Simulation summary

When Ti(NMe2)4 adsorbed on fluorinated monoclinic ZrO2(-111), with 18.0 F per nm² (molecularly adsorbed at 0.75 per nm²) is calculated with ωB97M-V//r2SCAN+rVV10 (remark: not checked against measurements; the surface is metastable, as it has a lower form; a bond of the surface opens), the binding energy to the surface (negative if bound) is -1.31 eV. We ran HSE06 band edges on the r2SCAN+rVV10 line-up on a wurtzite Al0.67Sc0.33N(0001) capacitor with short-circuited Rh(110) electrodes (8 cation layers thick, ordered alloy with minority cations in zigzag chains, fcc Rh strained to match the film, abrupt interfaces, single domain) (remark: this method missed its lab check; the electrode is strained by up to 5.0%) and found that its electron barrier height for polarization directed away from the interface is 2.27 eV, its E_C − E_F at the interface that the polarisation points towards is 1.33 eV, its hole barrier Φ_h at the interface with negative bound polarization charge is 1.69 eV and its p-type SBH (polarization into the interface) is 2.63 eV. When the reaction of H3PO4 with Si(OH)3–NHCH3 (model compound for SiCN) that cleaves the Si–N linkage in aqueous solution (extra explicit waters: 3, etchant: 1 M, mechanism: associative) is calculated with ωB97M-V/C-PCM//B3LYP-D4 (remark: this method missed its lab check), the ΔG_RC relative to isolated reactants (T = 25 °C) is -20.6 kJ mol⁻¹, the Gibbs energy of activation Δ‡G for TS1 measured from the isolated reactants (formation of the Si-O bond, 25 °C) is -8.7 kJ mol⁻¹, the Gibbs free energy of the intermediate (adduct) relative to the separated reactants at 25 °C is -40.9 kJ mol⁻¹, the Gibbs energy of the Si–N cleavage/H-transfer transition state TS2 at 25 °C relative to the reactants at infinite separation is -18.0 kJ mol⁻¹ and the product-complex free energy at 25 °C, referenced to the free reactants is -82.5 kJ mol⁻¹. We ran B3LYP-D4/C-PCM with no outer waters on the aqueous [Au(HSO4)(OH)(H2O)2]⁺ ion (square planar, singlet, ligand bound by 1 sulfuryl O, protonated at sulfuryl O; ligand, in any protonation state: sulfate) and found that its harmonic wavenumber of the highest-frequency mode is 3727 cm^-1.